Calculated properties

Q: What does rev-vdW-DF2 give for the band of the O-H stretch of hydrogen-bonded OH bonded to Si (one mode per cell) at the reacting site after the step O-HfCl(OH)2* + H2O → O-Hf(OH)3* + HCl (earlier: HfCl4 binds at O-H and loses Cl as HCl, then H2O replaces the grafted group's Cl with OH, releasing HCl (twice)) on SiO<sub>2</sub>(101) (α-cristobalite, 4.9 single silanols/nm²) (cell area 1.6 nm²) (remark: such values missed their lab check in r2SCAN+rVV10; the product may have lower forms)?
A: The harmonic vibrational wavenumber ν̃ is 3199 1/cm.

Task: estimate the DFT-PBEsol result for the band of the free N-H stretch of hydrogen-bonded NH2 bonded to Hf and Si (one mode per cell) at the reacting site after the step N-H* + HfCl4 → N-HfCl3* + HCl on β-Si<sub>3</sub>N<sub>4</sub>(10-10) with NH<sub>2</sub> and NH coverages of 4.5 and 4.5 nm⁻² (cell area 1.3 nm²) (remark: such values missed their lab check in r2SCAN+rVV10; the product may have lower forms).
Answer: harmonic vibrational wavenumber ν̃ 3391 1/cm

Q: What does r2SCAN+rVV10 give for the band of the antisymmetric C-H stretch of CH3 bonded to Ga (2 modes per cell) at the reacting site after the step GaMe3 → GaMe2* + Me* on bare Mo(110) surface (cell area 1.1 nm²) (remark: such values missed their lab check in r2SCAN+rVV10; the product may have lower forms)?
A: The intensity-weighted mean harmonic frequency is 3125 1/cm, the anharmonic wavenumber estimated from a Morse potential is 2996 1/cm and the ω<sub>harm</sub> (D in place of H) is 2314 1/cm.

Q: What does r2SCAN+rVV10 give for the band of the Hf-N stretch of N bonded to two C and Hf (mixed with the rock of CH3 bonded to N; one mode per cell) at the reacting site after the step Hf(NMe2)4 → Hf(NMe2)3* + NMe2* on bare GaN(10-10) (1.0 nm² cell) (remark: the product may have lower forms)?
A: The harmonic vibrational wavenumber ν̃ is 513 1/cm and the ω<sub>harm</sub> (D in place of H) is 456 1/cm.

Task: estimate the DFT-PBEsol result for an In substitutional adjacent to a Si substitutional in diamond-cubic germanium (at the measured lattice, charge -1, C3v symmetry, local vibrational mode: the 2nd highest of 2, mainly a stretch of In-Si).
Answer: harmonic vibrational frequency (64-site supercell, single k-point) 357 1/cm

Task: estimate the HSE06 at r2SCAN's lattice result for O on P's site next to O on P's site in zinc-blende InP (F-43m) (charge +2, C2v symmetry, local vibrational mode: the 2nd highest of 6, shared by the defect's O and O) (remark: the structure may be metastable in r2SCAN).
Answer: harmonic vibrational frequency (64-site supercell, single k-point) 401 1/cm

Q: What does HSE06 at r2SCAN's lattice give for a B atom occupying a Ge lattice site adjacent to a P atom occupying a Ge lattice site in zinc-blende Si<sub>0.5</sub>Ge<sub>0.5</sub> (F-43m, No. 216) (an ordered alloy, charge 0, Cs symmetry, local vibrational mode: the 2nd highest of 10)?
A: The harmonic vibrational frequency (64-site supercell, single k-point) is 618 1/cm.

Task: estimate the PBEsol at r2SCAN's lattice result for an Al atom occupying a La lattice site adjacent to a Sr atom occupying a La lattice site in hexagonal lanthanum sesquioxide (charge -1, C1 but nearly Cs symmetry, local vibrational mode: the highest of 4, mainly a stretch of O-Al) (remark: its lab check passed, but had no case like this).
Answer: ω<sub>harm</sub> 651 1/cm

Q: What does RPBE at r2SCAN's lattice give for a C atom occupying an O lattice site adjacent to a N atom occupying an O lattice site in ordered Hf<sub>0.5</sub>Zr<sub>0.5</sub>O<sub>2</sub> (Pc, No. 7) (polar orthorhombic phase, Hf and Zr in alternate (001) planes, charge +3, at a 4-fold site of O and a 3-fold site of O, C1 symmetry, local vibrational mode: the 2nd highest of 3, mainly a stretch of O-C) (remark: its lab check passed, but had no case like this; the structure may be metastable in r2SCAN)?
A: The ω<sub>harm</sub> is 1023 1/cm.

Task: estimate the rev-vdW-DF2 result for the band of the bend of OH bonded to Al and Hf (mixed with the Al-C stretch of CH2 bonded to Al and C; the lower in wavenumber of 2 such; one mode per cell) at the reacting site after the step O-H* + AlEt3 → O-AlEt2* + C2H6 on hydroxylated monoclinic HfO2(-111), with 2.3 terminal OH and 2.3 bridging OH per nm² (1.3 nm² cell) (remark: such values missed their lab check in r2SCAN+rVV10; the product may have lower forms).
Answer: harmonic vibrational wavenumber ν̃ 567 1/cm

Q: What does RPBE at r2SCAN's lattice give for a B atom occupying a Be lattice site adjacent to the H interstitial in wurtzite beryllium monoxide (charge -4, C1 symmetry, local vibrational mode: the highest of 2, mainly a stretch of B-H) (remark: the structure may be metastable in r2SCAN)?
A: The ω<sub>harm</sub> is 2834 1/cm.

Q: What does DFT-PBEsol give for the band of the symmetric Ir-C stretch of CH bonded to two C and Ir (one mode per cell) at the reacting site after the step RuCp2 → Ru(C5H5)* + C5H5* on bare Ir(111) surface (cell area 1.0 nm²) (remark: such values missed their lab check in r2SCAN+rVV10; the product may have lower forms)?
A: The harmonic vibrational wavenumber ν̃ is 388 1/cm.

Q: What does HSE06 at r2SCAN's lattice give for a Zr atom occupying an Al lattice site adjacent to a N self-interstitial in wurtzite aluminium nitride (P6<sub>3</sub>mc, No. 186) (charge -2, Cs symmetry, local vibrational mode: the 2nd highest of 3, mostly of atoms other than the defect's N)?
A: The harmonic vibrational frequency (72-site supercell, single k-point) is 1022 1/cm.

Task: estimate the DFT-PBEsol result for the band of the bend of OH bonded to two Al (mixed with the bend of OH bonded to two Al and Zn; the 4th highest in wavenumber of 4 such; one mode per cell) at the reacting site after the step O-SiMe3* + ZnEt2 → O-ZnEt* + SiMe3Et (earlier: SiMe3(NMe2) binds at O-H and loses NMe2 as HNMe2) on hydroxylated α-Al2O3(0001), with 15.3 bridging OH per nm² (1.4 nm² cell) (remark: such values missed their lab check in r2SCAN+rVV10; another conformer than in r2SCAN+rVV10; the product may have lower forms; less sure, as it couples to atoms that were held).
Answer: harmonic vibrational wavenumber ν̃ 666 1/cm

Task: estimate the rev-vdW-DF2 result for the band of the In-O stretch of OH bonded to Al and In (mixed with the bend of OH bonded to Al and In; the higher in wavenumber of 2 such; one mode per cell) at the reacting site before the step O-H* + O-AlMe2* → (O)2AlMe* + CH4 (earlier: AlMe3 monomer binds at O-H and loses Me as CH4) on amorphous InGaZnO<sub>4</sub> with a surface OH density of 6.9 nm⁻² (cell area 1.2 nm²) (remark: such values missed their lab check in r2SCAN+rVV10; one small patch, and a learned potential made the glass).
Answer: harmonic vibrational wavenumber ν̃ 391 1/cm

Q: What does r2SCAN+rVV10 give for the band of the bend of SiH bonded to three Si (4 modes per cell) beside the reacting site before the step SiHCl3(g) → SiHCl2* + Cl* (at two bonded surface atoms (bare Ge and bare Ge)) on otherwise H-covered Si(110) (1.3 nm² cell)?
A: The intensity-weighted mean harmonic frequency is 623 1/cm and the ω<sub>harm</sub> (D in place of H) is 465 1/cm.